compound  space group  system  functional  remark  formation energy with Fermi level in mid gap [eV]
HfAs8O18  C2/c  point defect H_{i}, in the growth that favours it most  r2SCAN with HSE06 band edges  -  1.36
Bi3GaS6  Cmc21  Pb on Bi's site, site 8b at 0.19 0.4 0.07, in the growth that favours it most  r2SCAN+rVV10 with HSE06 band edges  -  0.44
Ba2PtZrO6  Fm-3m  point defect Vac_{O}, in the growth that favours it most  r2SCAN with HSE06 band edges  further charges may be stable  1.79
AgCuCdSiS4  I-4  point defect F_{S}, in the growth that favours it most  r2SCAN with HSE06 band edges  -  1.32
AgI3O8  Pnc2  Sm on Ag's site, site 2b at 0.5 0 0.03, in equilibrium with the phases into which the crystal would decompose  r2SCAN with HSE06 band edges  further charges may be stable  2.64
BaMo4O8(PO4)2  I-42m  C on O's site, site 8i at 0.13 0.13 0.59, in the growth that favours it most  r2SCAN with HSE06 band edges  further charges may be stable  3.65
orpiment (As2S3)  -  point defect Se_{As}, site 4e at 0.1 0.31 0.23, in the growth that favours it most  r2SCAN+rVV10 with HSE06 band edges  -  1.10
AcSF  P4/nmm  point defect Vac_{S}, in the growth that favours it most  r2SCAN with HSE06 band edges  further charges may be stable  -1.79